Simulation summary

[vdW-DF2] lanthanum copper oxysulfide in Cmme: energy of formation = -2.34 eV/atom